1. In3AlO6 [R3]: MACE-MPA-0 (machine-learned potential) enthalpy of formation -2.04 eV per atom
2. CdHg4Te5 (11-20) [R3m], 6.9-Å-thick slab: PBEsol calculated minimum direct band gap 0.843 eV [experimental value: bulk Hg0.8Cd0.2Te (alloy, F-43m): band gap 0.16 eV (298 K, optical absorption)]
3. NbMo2CN2 [P3m1], point defect F_C, 1 out of 4: PBE ΔE_sub 0.59 eV
4. krutaite (CuSe2): PBE average DOS within approximately ±0.4 eV of the Fermi level 0.565 states/eV per atom
5. CaCd2P2 [P-3m1], Al substituting for Cd, 1 in 12: HSE03 (remark: doubtful) total spin moment m_s of the cell 0.500 Bohr magnetons, largest on-site spin moment 0.022 Bohr magnetons
6. BeZnO2 [P3m1]: PBE calculated energy band gap 2.18 eV
7. Fe3Ni2 [Immm], (001) surface, 6.7 Å film: vdW-DF-cx WF 3.99 eV
8. alpha-Ti (11-20) [P6_3/mmc], 7.3-Å-thick slab: PBE (remark: doubtful) average DOS within approximately ±0.2 eV of the Fermi level 1.127 states/eV per atom
9. Si5C [Imm2], (100) surface, 3.5 Å film: PBE ionization potential 5.19 eV
10. PtCuAl2 [P2_1]: PBEsol enthalpy of formation -0.63 eV per atom
11. MgPbO3 (11-20) [R3c], 10.8-Å-thick slab: MACE-MPA-0+D3(BJ) (machine-learned potential) surface energy 1.38 J/m2
12. Zn6S5Se [P3m1], neutral point defect V_Zn (site 2 of 6), simulation box of 36 atoms: PBE (remark: doubtful: the moment doesn't fit the electron count, so bands are partly filled on this k-mesh) total spin moment m_s of the cell 0.541 Bohr magnetons, largest on-site spin moment 0.065 Bohr magnetons
13. Ga5As4Sb [Cm], neutral Sb-on-As antisite (site 2 of 4), 30-atom cell: PBEsol avg. 1NN radial relaxation around the defect (+ outward, − inward) 0.125 angstrom, largest displacement of a host atom 0.139 angstrom
14. Ti12Al3InN4 [Im-3m]: optB88-vdW average DOS within approximately ±0.4 eV of the Fermi level 0.991 states/eV per atom
15. In6PAs5 [P3m1], point defect Se_As (site 2 of 5), 1 out of 20: PBEsol (remark: doubtful) ΔE_sub -0.28 eV
16. Pb2SnSe2Te (010) [Imm2], 6.2-Å-thick slab: PBE ionization potential 4.11 eV